Computed values

We ran HSE06 on r²SCAN geometries on an In atom (bonded to 6 O at 2.10 to 2.34 Å) in amorphous InGaZnO₄ cooled from the melt at 3 K/ps (defect-free, quenched sample 7) (remark: such values missed their lab check, which had only other elements; a learned potential made the glass; the sign means little, as η is near 1) and found that its ¹¹⁵In quadrupolar coupling constant C_Q is -191 MHz. We ran HSE06-D3(BJ)//r²SCAN+rVV10 with a ωB97M-V cluster correction on the etch step (*O)2SiF2 + CF4(g) → (*O)SiF3 + *OCF3 (CF4 breaking the Si-O back bond; once the site has reacted with 1 HF) on α-cristobalite SiO2(101) with 4.9 single silanols per nm² (1.63 nm² cell) (remark: r2SCAN+rVV10 missed its lab check on barriers) and found that its Ea (from the adsorbed state) is 3.32 eV, its saddle-point energy relative to the separated-reactant asymptote is 3.14 eV, its reverse activation energy is 2.82 eV and its largest energy rise from any state to a later one on the reaction profile (overall barrier) is 3.32 eV.